Computed values

At the PET-OMat-S (machine-learned potential) level, a neutral P vacancy (site 2 of 4) in In2Al5P4Sb3 [Cm] (70-atom cell, from the pure elements) shows an E$_{form}$ of 3.20 eV.

At the DFT-r2SCAN level, neutral interstitial F in orthorhombic NaO [Cmce] (32-atom simulation cell, O-rich chemical potentials) shows an E$_{form}$ of -2.62 eV.

According to DFT-PBEsol, a neutral Au vacancy in Ba2AgAuSb2 [P-6m2] (24-atom cell, from the pure elements) has an E$_{form}$ of 0.99 eV.

According to DFT-r2SCAN, a neutral Mn vacancy in orthorhombic Au$_5$Cu$_2$Mn [Pbam] (32-atom host supercell, chemical potentials taken from the elemental phases) has an E$_{form}$ of 1.19 eV.

According to DFT-HSE06, a neutral Ge-on-Si antisite (next to 3 Ge, 2 Si, 2 V and 3 W) in VWGeSi3 [Amm2] (36-atom cell, from the pure elements) (remark: doubtful: it includes the strain energy of another functional's geometry) has an E$_{form}$ of 0.61 eV.

According to DFT-HSE06, a neutral H interstitial in YIr3 [C2/m] (36-atom cell, Y-rich) (remark: doubtful: it includes the strain energy of another functional's geometry) has an E$_{form}$ of 0.34 eV.

At the DFT-HSE06 level, a neutral Y vacancy in hexagonal B$_2$Os$_3$Y [P6/mmm] (36-atom host supercell, chemical potentials taken from the elemental phases) (remark: doubtful: it includes the strain energy of another functional's geometry) shows an E$_{form}$ of 5.14 eV.

According to HSE06+D3(BJ), a neutral Ga vacancy (next to 1 In and 3 Te) in trigonal Ga$_2$InSe$_2$Te [P3m1] (48-atom host supercell, chemical potentials taken from the elemental phases) (remark: doubtful: it includes the strain energy of another functional's geometry) has an E$_{form}$ of 2.67 eV.